1. S substituting for Ni at the (110) twin boundary in MnP-type NiSi, one solute atom per 0.68 nm²: r2SCAN (remark: not checked against measurements) segregation energy from a substitutional site in bulk NiSi (negative if bound) (most stable site) -0.59 eV